SiC in P63mc, In_Si at the Si core of the basal-plane 90° Shockley partial dislocation, 4H polytype, Burgers vector 1/3⟨1-100⟩, line along ⟨11-20⟩, glide plane (0001), core structure: glide set, with the double-period reconstruction, one defect per 12.3 Å of line / r²SCAN (remark: this method missed its lab check in Si) / Eb to the dislocation (Eb > 0 attractive), EF − E_VBM = 0.48 eV 1.68 eV / Eb to the dislocation (Eb > 0 attractive), EF − E_VBM = 2.4 eV 1.22 eV